Crystal	System	Functional	Remark	Bader charge of N (ground state) [e]	Bader charge of N (with the core hole, counting its charge) [e]	Adsorbate's gain of Bader electrons with the core hole (which overstates the charge transfer)
hydroxylated anatase TiO2(001) surface (4.7 terminal OH/nm²)	N atom (in C7H11NTi; bonded to 2 C and Ti) of the adsorbed product of the step O-H* + O-Ti(C5H5)(NMe2)2* → (O)2Ti(C5H5)(NMe2)* + HNMe2 (earlier: TiCp(NMe2)3 binds at O-H and loses NMe2 as HNMe2), θ = 0.78 nm⁻²	r2SCAN on r2SCAN+rVV10 geometries	the real surface's full reconstruction is left out; the product may have lower forms	-1.22	-1.18	0.24